Calculated properties

According to PBEsol, a neutral Ce-on-Mn antisite in CeMn2Ge2 [I4/mmm] (25-atom cell) has an average displacement of first-nearest-neighbor atoms away from the defect site of 0.300 angstrom and a largest host-atom relaxation distance of 0.300 angstrom.

At the RPBE+D3 level, a (110) slab of B1 MgO (7.4 Å thick film) (remark: doubtful: it includes the strain energy of another functional's geometry) shows a surface formation energy of 2.81 J/m2. In experiments on MgO (Fm-3m), the mean surface energy is 1.2 J/m² (approximate).